Simulation summary

formula; system; method; remark; result
t-HfO₂ (112) slab in vacuum (P42/nmc, 8 cation layers); planes indexed in a 3.6 Å × 3.6 Å × 5.2 Å cell, no surface passivation, after in-plane cell relaxation, using pre-relaxation areas; r2SCAN+rVV10; "not checked against measurements; the film left that phase as it relaxed, and what it became depends on the search; the k-mesh can miss a band edge"; "ionisation energy (mean of both faces) 6.99 eV; electron affinity (mean of both faces) 2.67 eV; calculated band gap (counting any surface states) 4.3 eV"
M-phase (P21/c) Hf₀.₅Zr₀.₅O₂ (010) film with 6 layers of metal ions and vacuum on both sides; alternating Hf and Zr planes, bare surfaces; one-shot HSE06 on r2SCAN+rVV10 orbitals and geometries; "this method missed its lab check; the k-mesh can miss a band edge"; ionisation energy (from the bulk band edge, mean of both faces) 8.89 eV
M-phase (P21/c) ZrO₂ (1̄11) film with 5 layers of metal ions and vacuum on both sides; 3 NH₃ adsorbed on each surface per 44 Å² cell; one-shot HSE06 on r2SCAN+rVV10 orbitals and geometries; "this method missed its lab check; sensitive to the arrangement of H; the k-mesh can miss a band edge"; ionisation energy (from the bulk band edge, mean of both faces) 5.35 eV